Computed values

formula & symmetry & theory & stiffness matrix element C$_{11}$ [GPa] & stiffness matrix element C$_{12}$ [GPa] & stiffness matrix element C$_{13}$ [GPa] & stiffness matrix element C$_{22}$ [GPa] & stiffness matrix element C$_{23}$ [GPa] & stiffness matrix element C$_{33}$ [GPa] \\
\hline
Y$_{4}$PtTeSe$_{2}$ & P2/m & r²SCAN+rVV10 & 116 & 41.8 & 49.1 & 125 & 52.2 & 104 \\